First-principles data

Within r²SCAN, O2Zr15 [P-3] is found to have a net magnetic moment of 0.00 μB/atom.